Calculated properties

With HISS, we obtain for an isolated sheet of GaIn$_{5}$TeSe$_{5}$ (No. 8) (2-layer stack) (remark: doubtful) an electron affinity (EA) of 4.2 eV.

With HSE06, we obtain for tin germanide (SnGe$_{6}$) (No. 2) a calculated maximum gap around the Fermi energy of 0.244 eV and a calculated HOMO-LUMO gap of 0.244 eV.

With r2SCAN, we obtain for a (10$\bar{1}$0) slab of barium nickel germanide (BaNi$_{2}$Ge) (No. 194) (film thickness 3.6 Å) a work function φ of 3.4 eV.

With r2SCAN, we obtain for Ag_Au in CrMn2AuN (P2) (substitution level 1/6) a ΔE$_{sub}$ of 0.9 eV.

With r2SCAN+SOC, we obtain for the (11-20) surface of Ca2BiS (R-3m) (8.0 Å film) a work function φ of 3.4 eV.

With HSE06, we obtain for In substituting for Pb (site 3 of 3) in Pb3TiSn2O9 (P3m1) (1 in 6) (remark: doubtful) a calculated maximum gap around the Fermi energy of 0.873 eV, a net spin magnetization integrated over the cell of 0.500 μB and a largest atomic spin magnetic moment of 0.245 μB.

With HSE06, we obtain for intermetallic CaAu (No. 63) a N(E) within ~0.4 eV of E$_{F}$ of 0.423 states/eV per atom.

Calculations on the Mo$_{Si}$ defect in ringwoodite (Mg$_{2}$SiO$_{4}$) (1-in-8 replacement) with r2SCAN (remark: doubtful) yield a largest atomic spin magnetic moment of 1.153 μB.

With HSE06, we obtain for a (10$\bar{1}$0) surface slab of intermetallic Au$_{5}$Al (~13 Å slab cut parallel to {11-20} of the hexagonal parent structure, with Hg occupying the outermost Au sites) a N(E) within ~0.2 eV of E$_{F}$ of 0.275 states/eV per atom.

Calculations on a (11-20) film of FrZnBi (about 9 Å thick) with BEEF-vdW yield an ionization potential of 3.6 eV.

With LDA, we obtain for the Mo$_{Mg}$ defect (11-fold site) in magnesium silicide (Mg$_{9}$Si$_{5}$) (No. 176) (1-in-18 replacement) (remark: doubtful: it includes the strain energy of another functional's geometry) a ΔE$_{sub}$ of 1.4 eV.

With r2SCAN, we obtain for P substituting for O (5-fold site) in Ca5Ir3O12 (P-62m) (1 in 24) (remark: doubtful: the average over energy may be far from the value at the Fermi level itself, and can even change the other way) a N(E) within ~0.4 eV of E$_{F}$ of 0.492 states/eV per atom.

Calculations on the intermetallic MgTiCuIn (110) surface (No. 99) (film thickness 6.4 Å) with PBEsol yield a N(E) within ~0.2 eV of E$_{F}$ of 0.957 states/eV per atom.

With HISS, we obtain for a (110) slab of indium aluminum arsenide (In$_{2}$AlAs$_{3}$) (No. 20) (film thickness 16.9 Å) an electron affinity (EA) of 3.6 eV.

Calculations on IrCs$_{2}$OCl$_{5}$ (No. 63) with PBEsol yield a largest atomic spin magnetic moment of 0.782 μB.

Calculations on Ge substituting for Al (next to 6 Al, 2 Pt and 6 Rh) in Rh5PtAl6 (C2/m) (1 in 18) with HSE06 yield a N(E) within ~0.4 eV of E$_{F}$ of 0.210 states/eV per atom.

With MACE-MPA-0+D3(BJ) (machine-learned potential), we obtain for a neutral P vacancy (site 1 of 4) in InAl2P3 (R3) (48-atom cell, from the pure elements) a ΔE$_{f}$ of 4.0 eV.

With r2SCAN+rVV10, we obtain for 9R-RuBaO$_{3}$ (No. 166) (remark: doubtful: the average over energy may be far from the value at the Fermi level itself, and can even change the other way) a N(E) within ~0.4 eV of E$_{F}$ of 0.592 states/eV per atom.

Calculations on TiNbGe (P-62m) with MACE-MPA-0 (machine-learned potential) yield a bulk elastic modulus of 184 GPa.

Calculations on a (10$\bar{1}$1) slab of molybdenum nitride (Mo$_{3}$N$_{2}$) (No. 167) (film thickness 8.3 Å) with PBEsol yield a work function φ of 4.2 eV.

With PBEsol+D3, we obtain for a neutral Se vacancy (site 2 of 4) in MgZn2Se2Te (P3m1) (48-atom cell, from the pure elements) (remark: doubtful: it includes the strain energy of another functional's geometry) a ΔE$_{f}$ of 4.3 eV.

With WC, we obtain for the intermetallic RuIr (10$\bar{1}$0) surface (No. 164) (film thickness 9.4 Å) a work function φ of 5.2 eV.

Calculations on the neutral Pt$_{Ga}$ defect (5-fold site) in intermetallic SrPtGa$_{6}$ (No. 123) (cell size N$_{atoms}$ = 32) with r2SCAN yield a N(E) within ~0.4 eV of E$_{F}$ of 0.313 states/eV per atom.

Calculations on the (11-20) surface of Sc2In3N5 (R3m) (7.0 Å film) with LDA (remark: doubtful: it includes the strain energy of another functional's geometry) yield a surface energy per unit area of 1.7 J/m².